Within DFT-PBEsol, the (11-20) face of FeCo7 (space group P-6m2) (t_film = 6.1 Å) is found to have a work function of 4.53 eV.
Within DFT (LDA), the (010) face of Rh5Sn (space group C2/m) (t_film = 3.9 Å) is found to have a work function of 5.29 eV.
Within DFT (LDA), the (10-11) surface of PtPd2Te6 (space group R-3) (11.3 Å film) is found to have a work function of 5.09 eV.
Within DFT-r2SCAN, the (110) face of Ti2Ru3Ni2Al3 (space group P4mm) (t_film = 4.3 Å) is found to have a work function of 4.61 eV.
A (110) film of PdAuIn2 (about 12 Å thick, with antimony in place of the outermost indium) was studied in DFT-r2SCAN, where its work function equals 4.26 eV.
The (110) surface of In2Se (space group C2/m) (7.8 Å film) was studied in DFT-PBEsol, where its work function equals 4.58 eV.
Within r2SCAN+SOC, the (100) face of VMo4 (space group C2/m) (t_film = 18.9 Å) is found to have a work function of 4.11 eV.
A (001) film of SrCuSn2 (with a thickness of about 9 Å) was studied in DFT-r2SCAN, where its work function equals 3.91 eV.